DFT results

WMo3C4 in P-6m2 | DFT-PBEsol | lattice constant a: 5.791 angstrom | lattice parameter c: 2.813 angstrom
GeSi<sub>2</sub>C<sub>2</sub>Sn in I-4m2, #119 | DFT-PBE | lattice constant a: 3.519 angstrom | lattice parameter c: 15.33 angstrom
Zr<sub>2</sub>Hf<sub>2</sub>CN<sub>3</sub> in R-3m, #166, tantalum atom occupying a zirconium lattice site, 1/8 substitution | DFT (r2SCAN) | lattice constant a: 3.233 angstrom | lattice parameter c: 31.62 angstrom | mean distance between the dopant and its 6 nearest neighbours: 2.259 angstrom | relative change in mean atomic volume: -0.817 %
Hf<sub>2</sub>GeSiTe<sub>2</sub> in P-4m2, #115 | DFT-PBEsol | lattice constant a: 3.692 angstrom | lattice parameter c: 9.282 angstrom
GaP in P3m1, Mg substituting for Ga, 1 in 18 | DFT-PBE | lattice constant a: 3.893 angstrom | lattice parameter c: 6.412 angstrom | mean distance between the dopant and its 4 nearest neighbours: 2.487 angstrom | relative change in mean atomic volume: 0.874 %
Cd<sub>6</sub>SSe<sub>5</sub> in R3, #146 | DFT (r2SCAN) | lattice constant a: 7.466 angstrom | lattice parameter c: 21.07 angstrom
ZnCdS<sub>2</sub> in P3m1, #156, mercury atom occupying a cadmium lattice site (site 2 of 2), 1/8 substitution | DFT-PBE | lattice constant a: 4.010 angstrom | lattice parameter c: 13.27 angstrom | mean distance between the dopant and its 4 nearest neighbours: 2.552 angstrom | relative change in mean atomic volume: 0.208 %
La6PbSn in P4/mmm, Ca substituting for La (next to 8 La, 2 Pb and 2 Sn), 8.33% Ca | DFT-PBE | lattice constant a: 5.073 angstrom | lattice parameter c: 10.15 angstrom | mean distance between the dopant and its 12 nearest neighbours: 3.593 angstrom | relative change in mean atomic volume: -0.121 %
TiInF<sub>4</sub> in P-43m, #215, mercury atom occupying an indium lattice site, 1/4 substitution | DFT-PBEsol | lattice constant a: 5.211 angstrom | relative change in mean atomic volume: 7.618 %
tantalum diarsenide in C2/m, #12, germanium atom occupying an arsenic lattice site (6-fold site), 8.33% Ge doping | DFT-PBEsol | lattice constant a: 9.360 angstrom | b-axis length: 3.343 angstrom | lattice parameter c: 7.774 angstrom | mean distance between the dopant and its 6 nearest neighbours: 2.679 angstrom | relative change in mean atomic volume: -0.022 %
ZnMgSiO<sub>4</sub> in Imma, #74, antimony atom occupying a magnesium lattice site, 1/4 substitution | DFT-PBEsol | lattice constant a: 5.603 angstrom | b-axis length: 6.028 angstrom | lattice parameter c: 8.549 angstrom | mean distance between the dopant and its 4 nearest neighbours: 2.176 angstrom | relative change in mean atomic volume: 4.568 %
Al<sub>5</sub>ScN<sub>6</sub> in Cm, #8, carbon atom occupying a nitrogen lattice site (site 5 of 6), 1/18 substitution | DFT-PBEsol | lattice constant a: 11.45 angstrom | b-axis length: 3.196 angstrom | lattice parameter c: 7.463 angstrom | mean distance between the dopant and its 4 nearest neighbours: 2.003 angstrom | relative change in mean atomic volume: 0.752 %
SnZr<sub>3</sub>S<sub>8</sub> in P-3m1, #164 | PBE+D3(BJ) | lattice constant a: 7.316 angstrom | lattice parameter c: 5.726 angstrom | density: 4.060 g/cc | average nearest-neighbor distance: 2.566 angstrom | average interlayer spacing: 5.726 angstrom
Bi<sub>2</sub>MnSe<sub>4</sub> in P-1, #2 | DFT (r2SCAN) (remark: not the ground state) | lattice constant a: 4.079 angstrom | b-axis length: 6.967 angstrom | lattice parameter c: 14.19 angstrom
CrVTi<sub>4</sub>C<sub>4</sub> in P-1, #2, boron atom occupying a carbon lattice site (next to 2 Cr, 3 Ti and 1 V), 1/12 substitution | DFT (LDA) | lattice constant a: 2.969 angstrom | b-axis length: 5.141 angstrom | lattice parameter c: 7.216 angstrom | mean distance between the dopant and its 6 nearest neighbours: 2.093 angstrom | relative change in mean atomic volume: 0.653 %
rutile titanium(IV) oxide, indium atom occupying a titanium lattice site, +1.2% biaxial strain in the (001) plane, 1/8 doping | DFT-PBEsol | lattice constant a: 4.649 angstrom | lattice parameter c: 2.982 angstrom | mean distance between the dopant and its 6 nearest neighbours: 2.130 angstrom | relative change in mean atomic volume: 2.091 %
Fe<sub>4</sub>LaSb<sub>12</sub> in Im-3, #204, cobalt atom occupying an iron lattice site, 25% Co doping | DFT-PBEsol | lattice constant a: 9.043 angstrom | mean distance between the dopant and its 6 nearest neighbours: 2.525 angstrom | relative change in mean atomic volume: -0.344 %
Al2Ga4P3As3 in P1 | DFT (r2SCAN) | lattice constant a: 6.815 angstrom | b-axis length: 6.815 angstrom | lattice parameter c: 6.818 angstrom
Al2AsSb in Cm | DFT-PBEsol | lattice constant a: 5.936 angstrom | b-axis length: 5.291 angstrom | lattice parameter c: 5.878 angstrom | density: 5.106 g/cc | average nearest-neighbor distance: 2.619 angstrom | cell angle beta (conventional cell): 118.0 deg
Mg<sub>2</sub>Cs<sub>2</sub>Br<sub>3</sub>I<sub>3</sub> in P-6m2, #187 | DFT-PBEsol | lattice constant a: 7.940 angstrom | lattice parameter c: 6.724 angstrom
NiPt<sub>2</sub>TiSi<sub>4</sub> in Pm, #6, aluminum atom occupying a silicon lattice site (site 3 of 4), 12.5% Al doping | DFT-PBE | lattice constant a: 5.467 angstrom | b-axis length: 3.557 angstrom | lattice parameter c: 6.132 angstrom | mean distance between the dopant and its 8 nearest neighbours: 2.602 angstrom | relative change in mean atomic volume: 0.753 %
MoSiC<sub>2</sub> in P3m1, #156, niobium atom occupying a molybdenum lattice site, 5.56% Nb doping | DFT (r2SCAN) | lattice constant a: 3.116 angstrom | lattice parameter c: 5.543 angstrom | mean distance between the dopant and its 4 nearest neighbours: 2.102 angstrom | relative change in mean atomic volume: 0.299 %
cubic cadmium(II) telluride | DFT (r2SCAN) | lattice constant a: 6.558 angstrom | density: 5.654 g/cc | average nearest-neighbor distance: 2.840 angstrom | mean nearest-neighbour (NN) distance of tellurium for a coordination number of 4: 2.840 angstrom [experiment: a = 6.48 Å (β, cubic), density = 5.8569 g/cm³ (sphalerite, 298 K, X-ray density)]
BiZnK in P4/nmm, #129, gallium atom occupying a zinc lattice site, 12.5% Ga doping | DFT (r2SCAN) | lattice constant a: 4.797 angstrom | lattice parameter c: 8.092 angstrom | mean distance between the dopant and its 4 nearest neighbours: 2.893 angstrom | relative change in mean atomic volume: 1.082 %